| crystal | method | remark | result |
|---|---|---|---|
| NbIr3(111)/Si2N2O(100) Schottky contact | r²SCAN+rVV10 with HSE06 band edges | this method failed a lab check: a barrier's change between two metals on one substrate | barrier height ΦBn 4.39 eV; barrier height ΦBp 2.26 eV |
| crystalline TiWC2 gate on a-ZrO2, with 2 O/nm² at the interface | DFT (r2SCAN) | a learned potential made the glass | metal work function after separation from the dielectric 5.147 eV; unrelaxed work of adhesion 2.766 J m⁻² |
| amorphous Al0.5Ti0.5O1.27N0.32 on GaN | DFT (r2SCAN) | a learned potential made the glass | density of the insulating layer 3.287 g/cm³; gate dielectric optical permittivity ε_opt 4.263 |
| Mo(110) on MgSiN2(100) (β-NaFeO2 structure) | r²SCAN+rVV10 | this method failed its lab check | work of interfacial separation per unit area 2.54 J m⁻²; work of adhesion Wad (at most 2γ_metal) 2.54 J m⁻²; wetting angle 104 deg |
| Rh deposited on ZnTe(110) | r²SCAN with HSE06 band edges | this method failed a lab check: a barrier's change between two contacts on one III–V crystal; this method failed a lab check: a barrier's change between two nitrides or other such compounds on Si or Ge | barrier height ΦBn 1.21 eV; barrier height ΦBp 0.75 eV |
| amorphous Si0.6Ca0.4O1.16N0.29 on SiGe | dielectric-dependent PBE0 | a learned potential made the glass; this method failed its lab check | calculated dielectric film band gap (Eg) 6.384 eV |
| ScPtSb(100)/K2MgH4(001) heterostructure | r²SCAN+rVV10 with HSE06 band edges | - | valence band discontinuity ΔEv (positive if higher in ScPtSb) 2.93 eV; conduction band discontinuity ΔEc (positive if higher in ScPtSb) -0.90 eV |
| NaScO2(0001) on hexagonal BN(0001) | r²SCAN+rVV10 | - | interface separation energy 0.28 J m⁻²; smallest cross-interface atomic separation 2.66 Å; interface dipole Δ 0.17 eV |
| Sr2NI(10-14)/WSe2(0001) heterostructure | r²SCAN+rVV10 with HSE06 band edges | - | valence band discontinuity ΔEv (positive if higher in Sr2NI) 0.56 eV; conduction band discontinuity ΔEc (positive if higher in Sr2NI) 1.94 eV |
| Pm-3m Ti3InN(111) on Fd-3m Si(111) | r²SCAN+rVV10 | - | smallest cross-interface atomic separation 2.50 Å |
| InGaSb (87.5% In)/InSb, pseudomorphic on InSb(001) | HSE06 + spin-orbit coupling | a layer has next to no gap | conduction band discontinuity ΔEc (positive if higher in InSb) 0.063 eV; valence band discontinuity ΔEv (positive if higher in In0.875Ga0.125Sb) 0.038 eV; calculated band gap Eg of In0.875Ga0.125Sb -0.024 eV; calculated band gap Eg of InSb 0.077 eV |
| Zn3P2(001)/RuP2(101) heterostructure | r²SCAN+rVV10 with HSE06 band edges | - | valence band discontinuity ΔEv (positive if higher in Zn3P2) 0.17 eV; conduction band discontinuity ΔEc (positive if higher in Zn3P2) 0.30 eV |
| anti-CdI2-structured Ta2C(01−11) covered by Y(0001) | r²SCAN+rVV10 | - | work of interfacial separation per unit area 2.99 J m⁻²; work of adhesion Wad (at most 2γ_metal) 2.42 J m⁻²; wetting angle 0 deg; interfacial distance 2.47 Å |
| CaTi2O4(001) on cubic GaN(100) | r²SCAN+rVV10 | this method failed a lab check: work of separation | interface separation energy 3.85 J m⁻² |
| Bi deposited on ZnO(10-10) | r²SCAN with HSE06 band edges | this method failed its lab check | barrier height ΦBn 0.25 eV; barrier height ΦBp 2.25 eV |
| Fd-3m C(100) on Pnma SrSnO3(010) | r²SCAN+rVV10 | - | smallest cross-interface atomic separation 1.22 Å |